Calculated properties

formula  space group  case  functional  result
Ir2ZnB  P63/mmc  (0001) surface plane  PET-MAD, on a structure that it relaxed and DFT didn't  MLIP adsorption energy E_ads of H at the MLIP-relaxed geometry -0.58 eV; MLIP adsorption energy E_ads of S at the MLIP-relaxed geometry -1.93 eV; difference in adsorption energies Ead(H) − Ead(S) predicted by an ML potential on its own relaxed structures 1.35 eV
NbGa2  I41/amd  (116) surface  learned potential, on a structure that it relaxed and DFT didn't  MLIP adsorption energy E_ads of H at the MLIP-relaxed geometry -0.31 eV; MLIP adsorption energy E_ads of N at the MLIP-relaxed geometry -0.77 eV; difference in adsorption energies Ead(H) − Ead(N) predicted by an ML potential on its own relaxed structures 0.46 eV
NdNiIn  P-62m  (11-21) surface  learned potential, on a structure that it relaxed and DFT didn't  MLIP adsorption energy E_ads of H at the MLIP-relaxed geometry -0.74 eV; MLIP adsorption energy E_ads of N at the MLIP-relaxed geometry -1.33 eV; difference in adsorption energies Ead(H) − Ead(N) predicted by an ML potential on its own relaxed structures 0.60 eV
Hf2PdZn2  I4/mmm  (001) surface plane  PET-MAD, on a structure that it relaxed and DFT didn't  MLIP adsorption energy E_ads of H at the MLIP-relaxed geometry -0.09 eV; adsorption energy E_ads of CO (structure optimized and energy computed with a machine-learning interatomic potential) -0.82 eV; adsorption energy difference E_ads(H) − E_ads(CO) from MLIP relaxations 0.74 eV
ThPt3B  P4mm  (001) surface  PET-MAD, on a structure that it relaxed and DFT didn't  MLIP adsorption energy E_ads of H at the MLIP-relaxed geometry -0.61 eV; adsorption energy E_ads of CH3 (structure optimized and energy computed with a machine-learning interatomic potential) -0.02 eV; adsorption energy difference E_ads(H) − E_ads(CH3) from MLIP relaxations -0.59 eV
PaNiGa5  P4/mmm  (112) surface  PET-MAD, on a structure that it relaxed and DFT didn't  MLIP adsorption energy E_ads of H at the MLIP-relaxed geometry -0.33 eV; adsorption energy E_ads of CO (structure optimized and energy computed with a machine-learning interatomic potential) -1.51 eV; adsorption energy difference E_ads(H) − E_ads(CO) from MLIP relaxations 1.17 eV
SmPtSi3  I4mm  (100) surface plane  learned potential, on a structure that it relaxed and DFT didn't  MLIP adsorption energy E_ads of H at the MLIP-relaxed geometry -0.16 eV; adsorption energy E_ads of CH3 (structure optimized and energy computed with a machine-learning interatomic potential) 0.30 eV; adsorption energy difference E_ads(H) − E_ads(CH3) from MLIP relaxations -0.46 eV
Mg2Cu  Fddd  (001) surface  learned potential, on a structure that it relaxed and DFT didn't  MLIP adsorption energy E_ads of H at the MLIP-relaxed geometry -0.23 eV; adsorption energy E_ads of CH3 (structure optimized and energy computed with a machine-learning interatomic potential) 0.47 eV; adsorption energy difference E_ads(H) − E_ads(CH3) from MLIP relaxations -0.70 eV